First-principles data

[DFT (PBEsol)] NaTl2AlF6 (Fm-3m), neutral Tl-on-Al antisite, 40-atom cell: computed widest gap near the Fermi level = 3.258 eV, computed gap between filled and empty levels = 3.258 eV
[N12] Sc3ZnAl2(101) surface (P4/mmm), slab thickness = 12.5 Å: work function = 3.40 eV
[HSE06 hybrid DFT] BSe, sheet: electron affinity = 2.62 eV
[GW (G₀W₀@r²SCAN)] KGaPH (P3m1), arsenic on the phosphorus site, 1 in every 9 substituted: computed widest gap near the Fermi level = 2.994 eV, computed gap between filled and empty levels = 2.994 eV